Computed values

Y at an Ru site in a-Ru₅₀Ta₅₀, mean over sites by r2SCAN (remark: this method missed its lab check; a learned potential made the glass; only 1 site gave a value; sites were chosen for an easy hop of the host's atom) -> vacancy-assisted diffusion activation energy measured from the Ru self-diffusion value (difference of migration barriers, less the binding to the vacancy) -1.83 eV
Bi at an Ru site in a-Ru₇₂B₂₈, mean over sites by PBEsol on r2SCAN geometries (remark: the same calculation in r2SCAN missed its lab check; a learned potential made the glass; other atoms move most in some hops; some hops end in hardly any well; some hops differ from the host atom's; only 1 site gave a value; sites were chosen for an easy hop of the host's atom) -> vacancy-assisted diffusion activation energy measured from the Ru self-diffusion value (difference of migration barriers, less the binding to the vacancy) -2.18 eV